{"formula": "O3 adsorbed on zinc-blende ZnS(110), with one H2S for each top Zn, a third of them split into SH and H", "case": "coverage 0.82 per nm², intact", "xc": "r2SCAN+rVV10", "remark": "at best metastable, as a reacted form is lower in r2SCAN+rVV10", "minimum H-bond length, surface S-H···O (H···acceptor distance) [Å]": 2.11, "largest O-O bond length change upon adsorption [Å]": 0.038}
{"formula": "HNMe2 adsorbed on hydroxylated MgO(111), with 13.1 bridging OH per nm²", "case": "molecularly adsorbed at 1.09 per nm²", "xc": "r2SCAN+rVV10", "shortest N-H···O hydrogen bond length, from adsorbate H to acceptor O [Å]": 2.22}
{"formula": "SiMe3Cl adsorbed on chlorinated α-Al2O3(0001), with 5.1 terminal Cl and 5.1 bridging OH per nm²", "case": "molecularly adsorbed at 0.73 per nm²", "xc": "r2SCAN+rVV10", "minimum H-bond length, surface O-H···Cl (H···acceptor distance) [Å]": 2.09, "largest adsorption-induced change in Si-Cl bond length [Å]": 0.057}